Simulation summary

## Al diffusion along the coincidence interface of Cu(111) with Ta-terminated WC-type TaN(0001), matched at 4:3 surface cells, rotated by 30°, TaN strained by -0.6% and -0.6%
PBEsol results
remark: the same calculation in r2SCAN missed its lab check; an idealized interface
energy of substitutional Al relative to the lowest-energy Al configuration there: 0.00 eV
ΔE(Al_Cu–V_Cu) vs. the lowest-energy Al configuration there: 0.68 eV
energy difference between the Al interstitial or interstitialcy and the most stable state of Al there: 0.91 eV

## GB diffusion of Al in the Σ5 (310)[001] symmetric tilt GB of fcc Cu
r2SCAN results
remark: this method missed its lab check
energy of substitutional Al relative to the lowest-energy Al configuration there: 0.00 eV
ΔE(Al_Cu–V_Cu) vs. the lowest-energy Al configuration there: 0.69 eV
energy difference between the Al interstitial or interstitialcy and the most stable state of Al there: 0.33 eV

## Al diffusion along the coincidence interface of Cu(111) with β-Si3N4(0001), matched at 9:1 surface cells, rotated by 0°, Si3N4 strained by -0.3% and -0.3%
PBEsol results
remark: the same calculation in r2SCAN missed its lab check; an idealized interface
energy of substitutional Al relative to the lowest-energy Al configuration there: 0.00 eV
ΔE(Al_Cu–V_Cu) vs. the lowest-energy Al configuration there: 0.65 eV
energy difference between the Al interstitial or interstitialcy and the most stable state of Al there: 0.41 eV